DFT results

Within PBEsol ΔSCF on r2SCAN geometries, the F(O)-Hf(Zr) complex in baddeleyite (zirconium oxide) (charge +1, on the O site with 3 Zr at 2.05 to 2.16 Å, atom: O with 1 Hf at 2.07 Å and 3 Zr at 2.16 to 2.29 Å, 2.1 Å from the defect) (remark: such values missed their lab check) is found to have an O 1s core-level shift relative to the same site in the perfect crystal of 0.36 eV and an O 1s core-level binding energy shift relative to the average over O sites in the perfect crystal of 0.59 eV.
A Pt(Ge) center in rutile germanium oxide [P4₂/mnm] (charge 0, atom: O with 2 Ge at 1.86 to 1.89 Å and 1 Pt at 1.98 Å, 2.0 Å from the defect) was studied in HSE06 ΔSCF on r2SCAN geometries (remark: such values missed their lab check), where its ΔBE(O 1s) vs. defect-free bulk equals 0.03 eV.
An O atom (bonded to 1 Zr at 2.02 Å and 3 Ti at 2.09 to 2.11 Å; 3.0 Å from the defect's centre; 1.1 Å outside the electrode's outer plane that the polarization points towards) at interstitial N (1.4 Å outside the electrode's outer plane that the polarization points towards) in a stack of orthorhombic Hf0.5Zr0.5O2 between TiN(111) electrodes was studied in LAK ΔSCF on r2SCAN geometries (remark: atoms' shifts narrowly missed their lab check; one small model of the interface; the stack's own moments are left out; the shift's zero is unsure by a few tenths of an eV), where its ΔBE O 1s vs. the mean reference line at 3 to 5.5 Å from the metal in pristine o-Hf₀.₅Zr₀.₅O₂ equals -0.27 eV.
A hydroxyl's O at interstitial H (charge +1) in a-InGaZnO (In:Ga:Zn = 1:1:2) was studied in r2SCAN ΔSCF (remark: a learned potential made the glass; without the cell's charged background, about 0.2 eV higher per unit of positive charge; some sites include a lasting rearrangement of the glass), where its mean O 1s binding energy of 34 sites minus that of all O atoms in the defect-free film equals 1.53 eV, its lowest O 1s core-level shift among 34 sites, relative to the mean O 1s binding energy of the defect-free film equals 0.78 eV, its O 1s core-level binding energy shift relative to the O average in the defect-free film (maximum over 34 sites) equals 2.36 eV, its O 1s core-level binding energy shift relative to the O average in the defect-free film, averaged over the 7 sites bonded to 2 In and 1 Zn equals 1.48 eV and its O 1s core-level binding energy shift relative to the O average in the defect-free film, averaged over the 3 sites bonded to 1 In and 1 Ga equals 1.45 eV.
An added O atom (bonded to 4 Ti at 1.98 to 2.27 Å; 0.3 Å into the electrode from the electrode's outer plane) at interstitial O (0.3 Å into the electrode from the electrode's outer plane) in a stack of monoclinic HfO2(010) between TiN(001) electrodes with 7.5 more O per nm² was studied in LAK ΔSCF on r2SCAN geometries (remark: atoms' shifts narrowly missed their lab check; one small model of the interface; includes a wider rearrangement of the stack; atoms move off their sites; the shift's zero is unsure by a few tenths of an eV; includes this model's interface dipole), where its O 1s XPS chemical shift relative to the average binding energy 3–5.5 Å from the metal electrode in defect-free monoclinic HfO₂(010) equals -0.26 eV.
Hf on Y's site next to interstitial O in cubic Y2O3 [Ia-3] (charge +1, on the Y site with 6 O at 2.25 to 2.33 Å, atom: O with 1 O at 1.49 Å, 1 Hf at 2.13 Å and 2 Y at 2.28 to 2.45 Å, part of the defect) was studied in r2SCAN ΔSCF (remark: such values missed their lab check), where its ΔBE(O 1s) vs. defect-free bulk equals 3.23 eV, its initial-state O 1s binding-energy shift with respect to the pristine crystal equals 3.03 eV and its final-state term of the O 1s CLS (referenced to the defect-free bulk) equals 0.20 eV.
Lu on Hf's site next to Ta on Hf's site in monoclinic HfO2 [P21/c] (charge 0, atom: O with 1 Ta at 1.91 Å, 1 Hf at 2.17 Å and 1 Lu at 2.20 Å, 1.9 Å from the defect) was studied in r2SCAN ΔSCF (remark: such values missed their lab check), where its O 1s core-level shift relative to the same site in the perfect crystal equals 0.14 eV, its O 1s core-level binding energy shift relative to the average over O sites in the perfect crystal equals -0.11 eV, its initial-state contribution to the O 1s core-level shift relative to the same site in the perfect crystal equals 0.26 eV and its screening contribution to the O 1s binding-energy shift with respect to the corresponding site in the pristine crystal equals -0.12 eV.
An O atom (neighbours Ga at 1.80 Å (which has 4 O), Zn at 1.91 Å (4 O), Zn at 1.95 Å (5 O)) in amorphous Ga-Zn oxide (Ga:Zn = 1:1) (defect-free, quenched sample 6) was studied in HSE06 ΔSCF on r2SCAN geometries (remark: not checked against measurements; a learned potential made the glass), where its O 1s core-level binding energy shift relative to the O average in the defect-free film equals -0.52 eV.
Within HSE06 ΔSCF on r2SCAN geometries, the Ga(Al)-La(Al) complex in sapphire (aluminium oxide) (charge 0, atom: O with 3 Al at 1.83 to 1.94 Å and 1 La at 2.49 Å, 2.5 Å from the defect) (remark: such values missed their lab check) is found to have a ΔBE(O 1s) vs. defect-free bulk of -0.59 eV.
Within RPBE ΔSCF on r2SCAN+rVV10 geometries, an O atom (bonded to C, and to Ru of the surface; one of 4 alike) of intact adsorbed dicobalt hexacarbonyl tert-butylacetylene on bare Ru(0001) surface (adsorbed at an areal density of 0.63/nm²) (remark: not checked against measurements; partly dissociated, with a bond stretched by over 18%) is found to have a ΔE_B(O 1s) + Φ(adsorbate-free surface), relative to gaseous Co2(CO)6(HC≡CtBu), O bonded to C of -3.69 eV.
Within HSE06 ΔSCF, an O atom (bonded to 2 Si at 1.62 Å with an angle of 148°; 2.4 Å from the defect's centre; 5.5 Å into the amorphous SiO2 from the other interface) at an O vacancy (charge 0; 4.5 Å into the amorphous SiO2 from the interface) in a stack of SiO₂ on strained Si₀.₇₅Ge₀.₂₅(001) lattice-matched in plane to Si (remark: atoms' shifts narrowly missed their lab check; one small model of the interface; the alloy is an ordered stand-in) is found to have an O 1s BE shift vs. the same atom without the defect of -0.11 eV.
Within r2SCAN ΔSCF on HSE06 geometries, an O atom (bonded to 2 Hf at 1.98 Å with an angle of 169°; 1.0 Å from the defect's centre; 2.4 Å into the amorphous HfO2 from the interface) at an O vacancy (charge 0; 1.9 Å into the amorphous HfO2 from the interface) in a stack of a-HfO₂/a-InGaZnO₄ stack (remark: atoms' shifts narrowly missed their lab check; one small model of the interface; includes a wider rearrangement of the stack; atoms move off their sites; the carrier is trapped on other atoms nearby) is found to have a ΔBE(O 1s) vs. the interior mean of defect-free amorphous HfO₂ of -0.56 eV.
Within r2SCAN ΔSCF, a Pt(Ti) center in rutile titania (charge 0, atom: O with 2 Ti at 1.95 to 1.96 Å and 1 Pt at 1.98 Å, 2.0 Å from the defect) (remark: such values missed their lab check) is found to have a ΔBE(O 1s) vs. defect-free bulk of 0.36 eV, an initial-state O 1s binding-energy shift with respect to the pristine crystal of 0.43 eV and a final-state term of the O 1s CLS (referenced to the defect-free bulk) of -0.07 eV.
Within HSE06 ΔSCF on r2SCAN geometries, an O atom (neighbours Ga at 1.85 Å (which has 4 O), Zn at 2.08 Å (4 O), Zn at 2.15 Å (4 O), In at 2.17 Å (6 O); 2.29 Å from the defect) at an O vacancy holding one H (charge +1; as H on metal; the missing O was bonded to 1 Ga and 2 Zn; nearest metals Ga at 1.8 Å, Zn at 1.9 Å, Zn at 2.1 Å, Zn at 2.9 Å and Ga at 3.3 Å) in a-InGaZnO (In:Ga:Zn = 2:1:3) (remark: not checked against measurements; a learned potential made the glass; without the cell's charged background, about 0.2 eV higher per unit of positive charge) is found to have an O 1s core-level binding energy shift relative to the O average in the defect-free film of 0.20 eV.
An O atom (bonded to 2 Si at 1.63 to 1.66 Å with an angle of 137°; 3.3 Å from the defect's centre; 0.8 Å into the amorphous SiO2 from the interface) at interstitial H (charge 0; spin moment 1 μB; 2.0 Å into the amorphous SiO2 from the interface) in a stack of SiO₂ on (111) silicon was studied in r2SCAN ΔSCF on HSE06 geometries (remark: atoms' shifts narrowly missed their lab check; one small model of the interface; the mean of any spin-split line; a bond of the stack has broken), where its ΔBE(O 1s) vs. the interior mean of defect-free amorphous SiO₂ equals -1.11 eV.
An O atom (bonded to 3 Si at 1.77 to 1.87 Å; 0.7 Å from the defect's centre; 3.2 Å into the amorphous Si2N2O from the interface) at an N vacancy (charge +1; 2.7 Å into the amorphous Si2N2O from the interface) in a stack of Si2N2O on Si(001) was studied in r2SCAN ΔSCF on HSE06 geometries (remark: atoms' shifts narrowly missed their lab check; one small model of the interface; atoms move off their sites), where its O 1s BE shift vs. the same atom without the defect equals 2.05 eV.
An O atom (neighbours Zn at 1.87 Å (which has 4 O), Zn at 1.88 Å (4 O), Zn at 1.93 Å (4 O); 2.84 Å from the defect) at an O vacancy with one H 3.9 Å away (charge -1; as H on metal; the missing O was bonded to 4 Zn; the metals nearest to the vacant site are Zn at 1.6 Å, Zn at 1.8 Å, Zn at 1.9 Å, Zn at 2.1 Å and Zn at 2.9 Å) in amorphous ternary oxide containing gallium and zinc in a mole ratio of 1 to 2 was studied in LAK ΔSCF on r2SCAN geometries (remark: not checked against measurements; a learned potential made the glass; it may ionize in a larger cell; metals trap two of the electrons, and in HSE06 such forms are almost never as stable as charge +1; without the cell's charged background, about 0.2 eV higher per unit of positive charge), where its O 1s core-level binding energy shift relative to the O average in the defect-free film equals -0.82 eV.
Within r2SCAN ΔSCF on r2SCAN+rVV10 geometries, an O atom (bonded to C and Al; accepting an H bond from N) of intact adsorbed AlMe2(OiPr) on NH-terminated TiN(111) (1 ML of NH on the sites of the next N layer) (adsorbed at an areal density of 1.08/nm²) (remark: not checked against measurements; an idealized termination; the hole is probably overscreened in this small cell) is found to have a core-level O 1s binding-energy shift (relative to O bonded to C and Al in gaseous AlMe2(OiPr), after adding the adsorbate-free surface's work function) of -3.04 eV and a final-state (screening) part of the O 1s shift (relative to O bonded to C and Al in gaseous AlMe2(OiPr), after adding the adsorbate-free surface's work function) of -1.55 eV.
Within r2SCAN ΔSCF, an O atom (neighbours Ga at 1.81 Å (which has 4 O), Zn at 1.86 Å (4 O), Zn at 1.93 Å (4 O)) in a-InGaZnO (In:Ga:Zn = 1:1:4) (undefected host, quenched structure no. 6) (remark: not checked against measurements; a learned potential made the glass) is found to have an O 1s core-level binding energy shift relative to the O average in the defect-free film of 0.13 eV.
Within PBEsol ΔSCF on r2SCAN geometries, the Sc(Hf)-V(O) complex in hafnium zirconate (HfZrO₄) [Pc] (polar orthorhombic phase, Hf and Zr in alternate (001) planes, charge -1, on the O site with 2 Hf at 2.13 to 2.25 Å and 2 Zr at 2.13 to 2.26 Å, atom: O with 1 Hf at 2.01 Å, 1 Zr at 2.12 Å and 1 Sc at 2.14 Å, 2.1 Å from the defect) (remark: such values missed their lab check) is found to have an O 1s core-level shift relative to the same site in the perfect crystal of -0.36 eV and an O 1s core-level binding energy shift relative to the average over O sites in the perfect crystal of -0.59 eV.
An O atom (bonded to 3 Al at 1.75 to 2.01 Å; 3.2 Å from the defect's centre; 3.0 Å into the amorphous Al2O3 from the interface) at an O vacancy with added S (charge +2; 5.6 Å into the amorphous Al2O3 from the interface) in a stack of a-Al₂O₃/a-InGaZnO₄ stack was studied in r2SCAN ΔSCF on HSE06 geometries (remark: atoms' shifts narrowly missed their lab check; one small model of the interface; includes a wider rearrangement of the stack), where its O 1s BE shift vs. the same atom without the defect equals 0.47 eV.
An O atom (neighbours Zn at 2.02 Å (which has 4 O), In at 2.12 Å (5 O), In at 2.16 Å (5 O), Zn at 2.26 Å (4 O); 1.61 Å from the defect) at an O vacancy (charge +2; the missing O was bonded to 2 In and 2 Zn; nearest metals Zn at 2.1 Å, Zn at 2.2 Å, In at 2.3 Å, In at 2.8 Å and In at 3.3 Å) in amorphous ternary oxide containing indium and zinc in a mole ratio of 1 to 1 was studied in LAK ΔSCF on r2SCAN geometries (remark: not checked against measurements; a learned potential made the glass; without the cell's charged background, about 0.2 eV higher per unit of positive charge), where its O 1s core-level binding energy shift relative to the O average in the defect-free film equals 1.03 eV.
Within HSE06 ΔSCF on r2SCAN geometries, an O atom (neighbours In at 2.10 Å (which has 5 O), In at 2.12 Å (5 O), In at 2.30 Å (6 O), In at 2.31 Å (5 O); 2.43 Å from the defect) at an O vacancy (charge 0; the missing O was bonded to 4 In; nearest metals In at 1.9 Å, In at 2.3 Å, In at 2.5 Å, In at 2.7 Å and Zn at 3.1 Å) in amorphous ternary oxide containing indium and zinc in a mole ratio of 5 to 1 (remark: not checked against measurements; a learned potential made the glass; it may ionize in a larger cell) is found to have an O 1s core-level binding energy shift relative to the O average in the defect-free film of 0.05 eV.
Within r2SCAN ΔSCF on r2SCAN+rVV10 geometries, an O atom (in CH2O2; bonded to C, and to Si of the surface) of reacted HCOOH (inserted into a surface Si-Si bond) on dimerized Si(100) (2×1) with a monolayer of F, one on each dimer atom (adsorbed at an areal density of 0.85/nm²) (remark: not checked against measurements; other products may be lower) is found to have an O 1s binding energy shift relative to O bonded to C in gas-phase HCOOH of -0.69 eV, an initial-state component of the O 1s binding energy shift with respect to O bound to C in gaseous HCOOH of 2.11 eV and an O 1s BE shift due to final-state effects, referenced to O bound to C in HCOOH vapor of -2.80 eV.